Relaxed structures from a DFT study of the etch step (*O)Si(CH3)3 + HF(g) + H2O(g) → (*O)SiF(CH3)2 + CH4(g) + H2O(g) (HF replacing CH3, with H2O as the proton's relay) on α-cristobalite SiO2(101) with 2.4 OSiMe3 and 2.4 OH per nm²

They can include metastable forms and reference structures, such as a clean host or a free molecule. Learned potentials proposed many of the starting structures, and made any amorphous part.

A slab (C12FH51O65Si36), relaxed in r2SCAN+rVV10 with the first 40 atoms held:
165
Lattice="12.8567 0 0 -2.0524 12.6918 0 0 0 27.5" pbc="T T F"
H 7.08 2.814 6
H 3.353 5.987 6
H -0.375 9.16 6
H 8.755 12.333 6
H 1.73 0.184 6.474
H 10.859 3.357 6.474
H 7.132 6.53 6.474
H 3.405 9.703 6.474
O 5.86 1.102 7.332
O 2.133 4.275 7.332
O 11.262 7.448 7.332
O 7.535 10.621 7.332
Si 6.589 2.542 7.355
Si 2.862 5.715 7.355
Si -0.866 8.888 7.355
Si 8.264 12.061 7.355
Si 2.254 0.295 7.843
O 9.267 0.518 7.773
Si 11.383 3.467 7.843
O 5.539 3.691 7.773
Si 7.656 6.64 7.843
O 1.812 6.864 7.773
Si 3.929 9.813 7.843
O 10.941 10.037 7.773
O 0 2.816 7.898
O 9.129 5.989 7.898
O 5.402 9.162 7.898
O 1.675 12.335 7.898
Si 5.232 0.017 8.345
O 2.383 1.84 8.29
Si 1.505 3.19 8.345
O 11.512 5.013 8.29
Si 10.634 6.363 8.345
O 7.785 8.186 8.29
Si 6.907 9.536 8.345
O 4.058 11.358 8.29
O 7.806 2.577 8.414
O 4.078 5.75 8.414
O 0.351 8.923 8.414
O 9.481 12.096 8.414
Si 9.104 1.725 8.831
Si 5.375 4.89 8.846
Si 1.65 8.066 8.845
O 10.412 2.671 8.866
O 6.682 5.842 8.865
O 2.955 9.019 8.866
Si 10.775 11.236 8.851
O -0.772 12.185 8.867
O 5.286 0.631 9.837
O 1.551 3.805 9.842
O 10.695 6.987 9.836
O 6.915 10.151 9.852
O 8.874 1.135 10.306
O 5.167 4.275 10.323
O 1.448 7.488 10.336
O 10.545 10.652 10.339
O 0.451 1.894 11.243
O 9.521 5.092 11.183
O 5.818 8.249 11.244
O 2.062 11.43 11.226
Si 4.799 0.204 11.31
Si 1.095 3.376 11.33
Si 10.21 6.552 11.313
Si 6.466 9.725 11.351
O 11.063 0.584 11.676
Si 9.578 1.197 11.751
O 3.694 1.255 11.833
O 7.329 3.735 11.769
Si 5.827 4.328 11.798
O 3.589 6.935 11.799
Si 2.094 7.532 11.816
O -0.169 10.101 11.762
Si -1.673 10.687 11.823
O -0.016 4.404 11.889
O 9.115 7.605 11.853
O 5.384 10.771 11.958
O 6.036 0.232 12.343
Si 12.532 0.909 12.271
O 9.678 2.711 12.317
Si 8.832 4.088 12.251
O 5.906 5.848 12.338
O 11.447 6.552 12.35
Si 5.094 7.254 12.301
Si 1.323 10.431 12.263
O 2.342 3.424 12.355
O 2.141 9.051 12.391
O 7.725 9.758 12.361
O -1.577 12.202 12.395
O 8.671 0.309 12.732
Si 3.592 2.518 12.841
O 4.933 3.419 12.788
O 1.189 6.621 12.781
O 10.301 9.777 12.818
Si -0.133 5.697 12.86
Si 8.968 8.858 12.87
Si 5.281 12.109 12.856
O 8.893 4.722 13.743
O 5.171 7.982 13.726
O 12.47 1.552 13.755
O 1.324 11.102 13.761
H 12.166 2.459 13.857
H 8.414 5.54 13.908
H 0.984 12 13.86
O 3.364 1.933 14.32
H 7.638 2.338 14.383
O -0.303 5.203 14.379
O 8.742 8.302 14.354
H 4.554 7.794 14.465
O 5.133 11.848 14.453
H 0.037 8.171 14.826
H 11.133 7.999 14.867
H 6.048 1.882 14.987
H 6.598 6.196 14.953
H 2.412 10.476 15.002
H 6.213 9.712 15.062
H 8 12.081 15.087
H 10.022 1.141 15.179
C 7.11 1.908 15.236
H 3.376 4.904 15.229
H 3.925 10.671 15.219
C -0.807 7.81 15.425
Si 7.769 0.214 15.646
C 9.639 0.231 15.645
H 0.75 3.198 15.609
H 4.927 4.169 15.649
O 3.146 10.218 15.594
F 3.507 7.844 15.697
H 3.328 8.843 15.667
Si -0.514 6.015 15.828
Si 7.947 8.114 15.802
Si 3.12 2.518 15.867
C 3.871 4.22 15.925
C 7.16 6.424 15.862
H 0.892 1.488 16.008
H 10.049 5.103 16.037
C 6.684 9.452 16.007
H 7.247 2.596 16.076
H 7.875 5.621 16.051
C 1.297 2.479 16.22
H -0.834 8.414 16.334
H 1.854 6.439 16.427
H 7.157 10.343 16.422
H 10.035 0.185 16.663
C 10.95 5.093 16.651
H 6.434 6.409 16.681
H 5.899 9.131 16.697
H 3.773 0.313 16.784
H 11.256 4.048 16.761
H 3.802 4.668 16.918
C 0.999 5.954 16.9
C 3.966 1.356 17.047
H 5.045 1.503 17.071
H 9.678 9.262 17.142
H 1.285 4.946 17.194
H 9.929 7.515 17.203
C 9.171 8.295 17.192
H 1.105 2.705 17.271
H 3.992 12.113 17.265
C 5.063 12.31 17.283
H 10.71 5.47 17.647
H 5.564 11.402 17.617
H 0.778 6.513 17.815
H 7.299 0.393 18.034
H 3.588 1.51 18.061
H 8.632 8.252 18.143

A slab (C12H48O64Si36), relaxed in r2SCAN+rVV10 with the first 40 atoms held:
160
Lattice="12.8567 0 0 -2.0524 12.6918 0 0 0 27.5" pbc="T T F"
H 7.08 2.814 6
H 3.353 5.987 6
H -0.375 9.16 6
H 8.755 12.333 6
H 1.73 0.184 6.474
H 10.859 3.357 6.474
H 7.132 6.53 6.474
H 3.405 9.703 6.474
O 5.86 1.102 7.332
O 2.133 4.275 7.332
O 11.262 7.448 7.332
O 7.535 10.621 7.332
Si 6.589 2.542 7.355
Si 2.862 5.715 7.355
Si -0.866 8.888 7.355
Si 8.264 12.061 7.355
Si 2.254 0.295 7.843
O 9.267 0.518 7.773
Si 11.383 3.467 7.843
O 5.539 3.691 7.773
Si 7.656 6.64 7.843
O 1.812 6.864 7.773
Si 3.929 9.813 7.843
O 10.941 10.037 7.773
O 0 2.816 7.898
O 9.129 5.989 7.898
O 5.402 9.162 7.898
O 1.675 12.335 7.898
Si 5.232 0.017 8.345
O 2.383 1.84 8.29
Si 1.505 3.19 8.345
O 11.512 5.013 8.29
Si 10.634 6.363 8.345
O 7.785 8.186 8.29
Si 6.907 9.536 8.345
O 4.058 11.358 8.29
O 7.806 2.577 8.414
O 4.078 5.75 8.414
O 0.351 8.923 8.414
O 9.481 12.096 8.414
Si 9.103 1.723 8.834
Si 5.377 4.891 8.848
Si 1.648 8.069 8.84
O 10.41 2.671 8.866
O 6.682 5.845 8.866
O 2.957 9.016 8.865
Si 10.778 11.235 8.854
O -0.774 12.19 8.865
O 5.277 0.634 9.836
O 1.525 3.802 9.849
O 10.677 7.001 9.828
O 6.933 10.149 9.848
O 8.879 1.125 10.31
O 5.181 4.296 10.335
O 1.43 7.486 10.325
O 10.586 10.64 10.345
O 9.592 5.074 11.21
O 2.111 11.413 11.243
Si 4.831 0.192 11.321
O 0.481 1.889 11.293
Si 10.239 6.554 11.314
O 5.859 8.234 11.264
Si 6.499 9.716 11.343
Si 1.117 3.373 11.354
O 11.09 0.577 11.653
O 7.367 3.765 11.747
O 3.623 6.933 11.686
Si 9.596 1.168 11.751
Si 5.857 4.327 11.803
Si 2.128 7.527 11.778
O -0.116 10.097 11.795
Si -1.625 10.671 11.83
O 3.725 1.227 11.876
O 9.13 7.575 11.887
O 5.394 10.736 11.94
O 0.013 4.384 11.969
O 6.102 0.244 12.311
Si 12.546 0.886 12.289
O 9.687 2.68 12.326
O 2.401 3.433 12.33
Si 8.87 4.071 12.259
O 11.517 6.596 12.294
Si 5.096 7.23 12.28
O 7.76 9.759 12.347
Si 1.384 10.426 12.307
O 5.911 5.84 12.386
O 2.204 9.032 12.375
O -1.557 12.185 12.405
O 8.718 0.255 12.738
Si 3.629 2.516 12.848
O 4.986 3.394 12.786
O 1.263 6.601 12.764
O 10.337 9.752 12.81
Si 5.309 12.076 12.848
Si -0.097 5.733 12.86
Si 8.993 8.855 12.873
O 12.447 1.497 13.788
O 8.922 4.685 13.759
O 5.048 7.832 13.786
O 1.423 11.06 13.8
H 12.09 2.384 13.896
H 8.459 5.511 13.927
H 4.655 8.7 13.919
H 1.081 11.95 13.929
O 3.384 1.989 14.347
O -0.317 5.377 14.412
O 8.727 8.328 14.361
O 5.131 11.713 14.402
H -0.009 8.457 14.49
H 7.633 2.163 14.619
H 11.146 8.17 14.857
H 5.962 1.742 14.996
H 3.837 4.947 15.193
H 6.38 9.859 15.244
H 9.874 0.628 15.336
H 6.781 6.076 15.305
C -0.701 8.093 15.256
C 6.985 1.707 15.373
H 0.906 3.582 15.413
H 2.205 6.784 15.626
H 5.216 3.989 15.727
Si 5.478 12.654 15.742
Si -0.227 6.366 15.758
Si 3.164 2.646 15.864
C 4.168 4.214 15.933
Si 8.053 8.121 15.862
H 0.827 1.934 16.036
H 8.337 5.616 16.035
H 7.775 11.69 16.006
C 1.345 2.891 16.134
C 7.527 6.345 16.06
H -0.621 8.779 16.104
C 6.552 9.196 16.091
C 7.316 12.678 16.062
H 5.654 8.589 16.223
H 7.042 2.336 16.266
C 1.514 6.454 16.406
H 10.47 5.546 16.639
H 1.876 5.506 16.801
H 3.342 0.428 16.941
H 4.114 4.691 16.914
H 3.468 11.784 16.863
C 11.498 5.576 17.004
H 7.032 6.243 17.03
H 9.659 9.628 16.976
H 6.677 9.817 16.979
H 9.574 0.391 17.058
H 4.85 1.326 17.131
C 3.766 1.419 17.122
H 1.154 3.278 17.138
C 9.313 8.605 17.143
C 4.514 11.907 17.148
H 11.813 4.544 17.179
H 1.557 7.191 17.213
H 10.184 7.953 17.154
H 4.899 10.925 17.419
H 11.506 6.097 17.963
H 4.548 12.54 18.038
H 3.45 1.731 18.121
H 8.853 8.569 18.135
